Calculated properties

- gas-phase dissociative ionization e⁻ + Y(NH2)(NEtMe)2 → Y(NEtMe)2 + NH2⁺ + 2 e⁻: r²SCAN-D4//ωB97X-D3(BJ) (remark: not checked against measurements) thermochemical onset at 0 K 15.05 eV
- gas-phase NCO⁺ formation via e⁻ + Sc(NCO)3 → Sc(NCO)2 + NCO⁺ + 2e⁻: CCSD(T)//ωB97X-D3(BJ) (remark: not checked against measurements) thermochemical onset at 0 K 17.11 eV
- gas-phase ion-pair formation e⁻ + MnEt(CO)5 → MnEt(CO)4⁻ (rearranged) + CO⁺ + e⁻: ωB97M-V//ωB97X-D3(BJ) (remark: not checked against measurements; far from the other functionals) thermochemical onset at 0 K 13.80 eV
- the gas-phase dissociative electron attachment e⁻ + FeCp(CO) → FeCp⁻ + CO: CCSD(T)//ωB97X-D3(BJ) (remark: not checked against measurements; some of this molecule's thresholds have a large triples correction) thermochemical onset at 0 K 0.99 eV
- gas-phase dissociative ionization e⁻ + Fe(CO)4(PMe3) → Fe(CO)3(PMe3) + CO⁺ + 2 e⁻: ωB97M-V//ωB97X-D3(BJ) (remark: not checked against measurements; the double hybrid and the other functionals disagree; a ground state's spin is unsure) thermochemical onset at 0 K 15.75 eV
- Co(CO)3⁺ + F + 2e⁻ channel in electron ionization of gaseous CoF(CO)3: CCSD(T)//ωB97X-D3(BJ) (remark: not checked against measurements; some of this molecule's thresholds have a large triples correction; a ground state's spin is unsure) thermochemical onset at 0 K 11.58 eV
- gas-phase ion-pair formation e⁻ + Hf(NMe2)3(NSi2H6) → Hf(NMe2)2(NSi2H6)⁺ (rearranged) + NMe2⁻ + e⁻: r²SCAN-D4//ωB97X-D3(BJ) (remark: not checked against measurements) thermochemical onset at 0 K 8.51 eV
- the gas-phase ion-pair formation e⁻ + Cr(CO)4(PF3) → Cr(CO)4⁺ + PF3⁻ + e⁻: B2GP-PLYP-D3(BJ)//ωB97X-D3(BJ) (remark: not checked against measurements; a ground state's spin is unsure) thermochemical onset at 0 K 10.01 eV
- the gas-phase ion-pair formation e⁻ + YCp2(SiH3) → YCp2⁺ + SiH3⁻ + e⁻: PBE0-D3(BJ)//ωB97X-D3(BJ) (remark: not checked against measurements) thermochemical onset at 0 K 6.18 eV
- electron-attachment-induced C2H4 loss from gas-phase NbCl5(C2H4) giving NbCl5⁻: B2GP-PLYP-D3(BJ)//ωB97X-D3(BJ) (remark: not checked against measurements) thermochemical onset at 0 K -2.77 eV
- gas-phase dissociative ionization e⁻ + LaCp2(SiH3) → LaCp(SiH3)⁺ (rearranged) + Cp + 2 e⁻: PBE0-D3(BJ)//ωB97X-D3(BJ) (remark: not checked against measurements) thermochemical onset at 0 K 9.22 eV
- gas-phase dissociative ionization e⁻ + LaH(OiPr)2 → La(OiPr)2⁺ + H + 2 e⁻: r²SCAN-D4//ωB97X-D3(BJ) (remark: not checked against measurements) thermochemical onset at 0 K 7.36 eV
- gas-phase ion-pair formation e⁻ + LaH(NEtMe)2 → LaH(NEtMe)⁺ (rearranged) + NEtMe⁻ + e⁻: PBE0-D3(BJ)//ωB97X-D3(BJ) (remark: not checked against measurements) thermochemical onset at 0 K 7.88 eV
- gas-phase ion-pair formation e⁻ + ZrCl2(NMe2)2 → ZrCl2(NMe2)⁻ + NMe2⁺ (rearranged) + e⁻: B2GP-PLYP-D3(BJ)//ωB97X-D3(BJ) (remark: not checked against measurements) thermochemical onset at 0 K 8.86 eV
- gas-phase ion-pair formation e⁻ + ScCl2(OSiMe3) → ScCl(OSiMe3)⁺ (rearranged) + Cl⁻ + e⁻: PBE0-D3(BJ)//ωB97X-D3(BJ) (remark: not checked against measurements) thermochemical onset at 0 K 7.70 eV
- the gas-phase dissociative ionization e⁻ + GaCl2(OiPr) → GaCl2⁺ + OiPr + 2 e⁻: CCSD(T)//ωB97X-D3(BJ) (remark: not checked against measurements) thermochemical onset at 0 K 12.06 eV